KGaSiTe4 (P4/nbm) / r²SCAN+rVV10 / D_calc: 4.44 g cm⁻³ / ΔE vs. competing phases: -5 meV per atom / cohesion energy: 3.20 eV/atom
Ca3TeO6 (P-31c) / r2SCAN / D_calc: 3.97 g cm⁻³ / ΔE vs. competing phases: 26 meV per atom / cohesion energy: 5.15 eV/atom